Formula  Space group  Theory  Atomic volume [Å3/atom]
ZrMoAl  Cmcm  r2SCAN meta-GGA  17.9